Simulation summary

## clean (110) surface of tungsten, reaction HfCl4 → HfCl3* + Cl* at a full inhibitor layer of 1,2-ethanedithiol (bound by ethanedithiol → C2H4* + 2 S* + H2; 2.0 per nm²), less one molecule per cell,, at a gas pressure of 10 Pa, in a 1.48 nm² simulation cell
transition-state theory on optB88-vdW//r²SCAN+rVV10 results
remark: not checked against measurements; from a constrained structure, not a true saddle; the inhibitors move aside, over an unknown barrier; with estimated vibrations
Arrhenius activation energy of the reaction from the adsorbed state (250 °C): 0.27 eV
log10 of the rate constant of the reaction from the adsorbed state in s⁻¹ (250 °C): 10.5
log10 of the reverse rate constant in s⁻¹ (250 °C): 12.6
log10 of the forward rate per site in s⁻¹, ignoring the reverse reaction (250 °C): 4.1

## Mg on W's site in free-standing monolayer 2H-WS2
dielectric-dependent range-separated hybrid r²SCAN results
remark: such values missed their lab check
transition level above valence band (+1/0): 0.47 eV
transition level below conduction band (+1/0): 2.46 eV
transition level relative to the vacuum level (+1/0): -5.96 eV
transition level above valence band (0/-1): 1.46 eV
transition level below conduction band (0/-1): 1.46 eV
transition level relative to the vacuum level (0/-1): -4.97 eV

## (0001)-oriented α-Al2O3 with a hydroxylated surface, 15.3 bridge-bonded OH per nm², reaction O-H* + Mo(NtBu)2(NMe2)2 → O-Mo(NtBu)2(NMe2)* + HNMe2 (first ligand exchange), cell cross-section 1.37 nm² parallel to the surface
rev-vdW-DF2//r²SCAN+rVV10 results
remark: r2SCAN+rVV10 missed its lab check on barriers
activation barrier (from the adsorbed state): 0.77 eV
transition-state energy (relative to the separated reactants): -0.09 eV

## initially bare Ir(111), after adsorbing 11.8 Cl per nm², 0.76 nm² cell
r²SCAN+rVV10 results
remark: a rebuilt layer, which a real surface needn't reach
mean Bader charge before the modification (lifted surface Ir bonded to 5 Cl of the added atoms): -0.07 e
mean Bader charge after the modification (lifted surface Ir bonded to 5 Cl of the added atoms): 0.94 e

## gas-phase dissociation Hguan → guan + H, parent molecule: N,N'-diisopropyl-N'',N''-dimethylguanidine, guan: the neutral radical of the N,N'-diisopropyl-2-dimethylamidoguanidinato ligand
r²SCAN-D4//ωB97X-D3(BJ) results
remark: not checked against measurements
bond dissociation energy at 0 K: 3.89 eV

## H-terminated Si(111) (one H per surface Si) after addition of 0.9 HCl per nm², recoil ejection of SiCl from the surface, SiCl group with 3 Si–Si bonds to the solid and its Si at 2.24 Å below the outermost atom, launched as a whole with 9.623 eV along the outward normal, 1.15 nm² surface cell, T = 0 K, single trajectory
r²SCAN molecular dynamics results
gain in potential energy (at 9.68 fs): 0.90 eV
gain in potential energy (at 20.16 fs): 2.76 eV
gain in potential energy (at 33.91 fs): 4.83 eV
gain in potential energy (at 49.29 fs): 6.16 eV
gain in potential energy (at 69.09 fs): 7.25 eV
gain in potential energy (at 93.29 fs): 7.79 eV

## formation of Mo(NH3)* and Cl* from Mo(NH3)Cl* on the Mo/N-terminated β-Mo2N(001) slab
RPBE//rev-vdW-DF2 results
remark: this method puts whole depositions too far uphill
reaction energy (each species adsorbed separately): 0.29 eV

## gaseous ZnHBr⁻, doublet, anion of: bromohydridozinc
ωB97X-D3(BJ) results
zero-point energy: 0.133 eV

## P substituting for Al at the Σ5 (310)[001] symmetric tilt grain boundary in CsCl-type RhAl, one solute atom per 0.84 nm²
RPBE results
remark: not checked against measurements; the solute relaxes over 1 Å off that site
segregation energy from a substitutional site in bulk RhAl (negative if bound) (most stable site): -1.48 eV

## WC (tungsten monocarbide) (P-6m2), Cu impurity, chemical potentials bounded by the elemental phases or spontaneous vacancy formation, competing compounds not considered
r2SCAN meta-GGA results
remark: this method missed its lab check
equilibrium activation energy of diffusion by W vacancies, from its most stable site (W-rich): 9.11 eV
equilibrium activation energy of diffusion by C vacancies, from its most stable site (W-rich): 6.17 eV
equilibrium activation energy of diffusion by W vacancies, from its most stable site (C-rich): 8.65 eV
equilibrium activation energy of diffusion by C vacancies, from its most stable site (C-rich): 7.56 eV

## InGaZnO4 in the amorphous state, O atom (bonded to 1 Ga and 2 Zn; 1.67 Å from the defect) at interstitial H (charge -1; as a hydroxyl; nearest metals Zn at 2.4 Å, Ga at 2.5 Å, Ga at 2.7 Å, Zn at 2.9 Å and Zn at 2.9 Å)
LAK on r²SCAN geometries results
remark: such values missed their lab check; a learned potential made the glass; it may ionize in a larger cell; metals trap two of the electrons, and in HSE06 such forms are almost never as stable as charge +1
quadrupole coupling C_Q of ¹⁷O: 3.84 MHz

## 2-atom tantalum cluster on oxygen-covered Ru(0001) (1/4 monolayer, hcp hollows, 2×2), lowest-energy isomer located, incl. any surface reaction
GGA-PBEsol results
remark: the same calculation in r2SCAN+rVV10 missed its lab check; it reacts with the surface, and a lower structure may well be missing
binding energy per atom against isolated adatoms (positive if bound): 1.15 eV
energy per atom relative to the bulk metal: -1.33 eV
binding energy per atom against free atoms (positive if bound): 10.26 eV

## single Ta atom on freestanding 1T-HfS2 monolayer with one S vacancy in the top S layer, adatom arriving from the upper side, at its relaxed position
r²SCAN+rVV10 results
Bader charge of Ta: 0.45 e
Hirshfeld moment of Ta: 0.59 μB
net spin moment: 1 μB
shortest Ta-S distance: 2.38 Å
shortest Ta-Hf distance: 2.84 Å

## reaction Cl2 + GeH2(GeH3)2 → HCl + GeHCl(GeH3)2 in aqueous solution, undissociated species, c = 1 mol/L, pure H2O as implicit solvent only
DLPNO-CCSD(T)/CBS//B3LYP-D4 plus ωB97M-V/SMD solvation results
remark: checked against only a few measurements
Gibbs energy of reaction at 25 °C: -261.7 kJ/mol

## (101) surface of α-cristobalite SiO2 with a single-silanol density of 4.9 nm⁻², C atom (in C9H17HfN2O3; bonded to H, 2 C and Hf; one of 5 alike) of the adsorbed product of the step O-Hf(C5H5)(NMe2)2* + O3 → O-Hf(C5H5)(NMe2)(NMeCH2-OOOH)* (earlier: HfCp(NMe2)3 binds at O-H and loses NMe2 as HNMe2), adsorption density 0.61 nm⁻²
r²SCAN+rVV10 results
remark: the product may have lower forms
bond length C-H: 1.08 Å
shortest bond length C-C: 1.41 Å
longest bond length C-C: 1.42 Å
bond length C-Hf: 2.48 Å
height above the adsorbate-free surface's top heavy atom: 2.7 Å

## vacancy-compensated Sm-doped Hf0.5Zr0.5O2 (monoclinic, P21/c) with 18.8% Sm on cation sites and 4.69% vacancies on O sites, fully relaxed Hf13Zr13Sm6O61 supercell, one special quasi-random structure
r²SCAN+rVV10 results
effective coordination number of Sm: 6.6
mean bond length of Sm: 2.335 Å
effective coordination number of Hf: 6.5
mean bond length of Hf: 2.129 Å
effective coordination number of Zr: 6.2
mean bond length of Zr: 2.124 Å

## free-standing (011)-oriented film of polar orthorhombic HfO2 (Pmn21, 5 cation layers thick), indexed on a 3.4 × 5.1 × 3.8 Å cell, with 4 H2O taken up on each face per 43 Å² cell, faces named by its polarization as cut
r²SCAN+rVV10 results
remark: not checked against measurements; the film left that phase as it relaxed, and what it became depends on the search
excess energy per surface area (mean of both faces, relative to the crystal and free H2O at 0 K): -0.652 J/m²
energy relative to the bulk monoclinic (P21/c) phase and free H2O at 0 K: -66.8 meV per cation

## gas-phase dissociative electron attachment e⁻ + TeMe(NHMe) → TeMe + NHMe⁻
CCSD(T)//ωB97X-D3(BJ) results
remark: not checked against measurements
thermochemical threshold energy at 0 K: 1.53 eV

## vacancy-compensated Cd-doped ZrO2 (monoclinic, P21/c) with 9.38% Cd on cation sites and 4.69% vacancies on O sites, fully relaxed Zr29Cd3O61 supercell, one special quasi-random structure
GGA-PBEsol results
remark: not checked against measurements
calculated band gap (counting any defect levels): 3.1 eV

## the gas-phase reaction InH2(NEt2) → InH3 + EtN=CHMe
r²SCAN-D4//PBE0-D3(BJ) results
remark: not checked against measurements
activation enthalpy at 298 K (one step): 107.6 kJ/mol

## a free-standing (110) film of 7 cation layers cut from tetragonal (P42/nmc) Hf0.5Zr0.5O2, indexed on a 3.6 × 3.6 × 5.2 Å cell, Hf and Zr in alternate planes, bare
r²SCAN+rVV10 results
remark: not checked against measurements
energy of the crystal that it was cut from relative to the bulk monoclinic (P21/c) phase: 94.9 meV per cation

## Al-Lu compound Al2Lu (Fd-3m), V_Al–V_Lu complex
r²SCAN + transition-state theory with r²SCAN vibrations results
remark: this method missed its lab check on diffusion in compounds
log10 of the defect's own diffusion coefficient in cm²/s at 300 °C: -9.8

## the gas-phase dissociative electron attachment e⁻ + ZnCl(OAc) → Zn(OAc)⁻ (rearranged) + Cl
B2GP-PLYP-D3(BJ)//ωB97X-D3(BJ) results
remark: not checked against measurements
thermochemical threshold energy at 0 K: 2.58 eV

## In-Ga-Zn oxide (amorphous, 10:1:1 metal atomic ratio), In atom (bonded to 6 O; 2.92 Å from the defect) at interstitial H (charge -1; as a hydroxyl; nearest metals In at 2.6 Å, In at 2.7 Å, In at 2.7 Å, In at 2.8 Å and In at 2.9 Å)
r2SCAN meta-GGA results
remark: such values missed their lab check, which had only other elements; a learned potential made the glass; it may ionize in a larger cell; metals trap two of the electrons, and in HSE06 such forms are almost never as stable as charge +1
quadrupole coupling C_Q of ¹¹⁵In: 284 MHz
field-gradient asymmetry η: 0.66